First-principles data

[HSE06] Pd4Au5, (001) film, about 12 Å thick ({100} on the underlying cubic axes), with Ag for the outermost Au: WF = 4.8 eV
[r2SCAN] SrHg3(0001) surface [P63/mmc, no. 194], slab thickness = 7.6 Å: WF = 3.5 eV
[mTASK] Sc3NiAu2(10-10) surface [P-3m1, no. 164], slab thickness = 4.0 Å: WF = 2.2 eV
[LDA] ScRu2P2(100) surface [I4/mmm, no. 139], slab thickness = 7.9 Å: WF = 4.8 eV
[LDA] Zr2GaN(11-20) surface [R3m, no. 160], slab thickness = 9.7 Å: WF = 3.3 eV
[r2SCAN+SOC] TiWSi(001) surface [Pnma, no. 62], slab thickness = 8.0 Å: WF = 4.5 eV
[HSE06] ZrTi4Co(110) surface [P4/mmm, no. 123], slab thickness = 6.3 Å (remark: doubtful): WF = 3.8 eV
[HSE06] WFePt2 [I4/mmm], (100) surface, 7.5 Å film: WF = 4.9 eV
[MS1] Pt2B, (10-11) film, about 10 Å thick: WF = 5.1 eV
[r2SCAN] WRuGe2 [Fm-3m], (110) surface, 4.3 Å film: WF = 4.8 eV
[r2SCAN+rVV10] HfTiNi2 [P21/m], (010) surface, 7.9 Å film: WF = 4.2 eV
[v2-sregTM] Rb2NbF2Br4(110) surface [C2/m, no. 12], slab thickness = 11.9 Å (remark: doubtful: a missing or small moment may come from starting with too little spin, or none): WF = 4.2 eV
[rMS-RPBEl] Sr2Pd2In3(001) surface [C2/m, no. 12], slab thickness = 7.0 Å: WF = 3.8 eV
[PBEsol] Hf3Ti2In, (010)-oriented slab, thickness ≈ 13 Å, indexed as {110} in the underlying tetragonal cell, Mn substituted for the outermost Ti: WF = 3.8 eV
[r2SCAN] TaMoSi(10-10) surface [P-62m, no. 189], slab thickness = 11.9 Å: WF = 4.5 eV
[HSEsol] Cu11Al(10-10) surface [P-62m, no. 189], slab thickness = 11.4 Å: WF = 4.4 eV
[r2SCAN] BaMg5Pt2(010) surface [Immm, no. 71], slab thickness = 12.2 Å: WF = 3.1 eV
[LDA] CrB-type vanadium monoboride(100) surface, slab thickness = 7.5 Å: WF = 4.4 eV
[r2SCAN+rVV10] SrMg2Zn2(100) surface [I4/mmm, no. 139], slab thickness = 8.8 Å: WF = 3.4 eV
[PBEsol] Hf2Nb2CN3(110) surface [P2/m, no. 10], slab thickness = 8.0 Å: WF = 3.7 eV
[HSE06] LaYBiTe(11-20) surface [R3m, no. 160], slab thickness = 4.5 Å: WF = 3.0 eV
[HSE06] Sc2O, (101) film, about 12 Å thick, with Ga for the outermost Sc: WF = 3.4 eV
[vdW-DF-C09] Mg4ZnGa(110) surface [P4/mmm, no. 123], slab thickness = 11.5 Å: WF = 3.4 eV
[r2SCAN] YZn3, (001)-oriented slab, approximately 10 Å thick, with Hg on the outermost Zn sites: WF = 3.6 eV
[optPBE-vdW] cobalt (Co) [P6/mmm, no. 191], (0001) slab, slab thickness = 11.2 Å: WF = 5.0 eV; vs lab value: Co (P63/mmc): work function = 5.2 eV (single crystal, (0001) face, angle-resolved photoemission)
[HSE06] NbRhSb [F-43m], (110) surface, 6.5 Å film: WF = 4.3 eV
[r2SCAN] ZIS (ZnIn2S4) [P63mc, no. 186], isolated sheet, 1 ML (remark: doubtful): WF = 6.8 eV
[r2SCAN] Sc2MnFeCGe2(010) surface [Cm, no. 8], slab thickness = 3.7 Å (remark: doubtful: this method may have relaxed the cell to another structure than the given one): WF = 4.5 eV
[r2SCAN] chromium monoboride (CrB) [Cmcm, no. 63], (100) slab, slab thickness = 5.8 Å: WF = 4.5 eV; vs lab value: CrB (Cmcm): work function = 3.03 eV (298 K)
[HISS] half-Heusler LuPtSb(110) surface, slab thickness = 13.7 Å: WF = 3.7 eV
[HSE06] VSi2O6(001) surface [C2/c, no. 15], slab thickness = 7.5 Å (remark: doubtful: the run may have ended in a false, metastable or unconverged electronic or spin state): WF = 7.0 eV
[optB88-vdW] Cu2Zn3(100) surface [Fdd2, no. 43], slab thickness = 6.5 Å (remark: doubtful: the cells may differ in a second way, such as a distortion that only some of them made, so their differences needn't come from the stated change): WF = 4.6 eV